DFT results

formula & space group & theory & average distance from Mo to its 4 nearest neighbors [Å] \\
\hline
La$_2$FeMo$_3$C$_4$ (lanthanum iron molybdenum carbide) & C222 & r²SCAN & 2.173 \\
Ta$_4$Nb$_2$Mo intermetallic & Cmmm & r²SCAN & 2.583 \\
Ta$_4$NbMo$_2$ intermetallic & Cmmm & r²SCAN & 2.580 \\